Computed values

a-InGaZnO₄ (low density, 5.53 g/cc), O atom (bonded to 3 In and 1 Ga; 3.44 Å from the defect) at an O vacancy (charge +2; the missing O was bonded to 3 In; nearest metals In at 2.3 Å, In at 2.4 Å, In at 3.0 Å, Ga at 3.5 Å and In at 3.6 Å) by LAK on r²SCAN geometries (remark: such values missed their lab check; a learned potential made the glass; includes a lasting rearrangement of the glass) → quadrupole coupling C_Q of ¹⁷O -2.88 MHz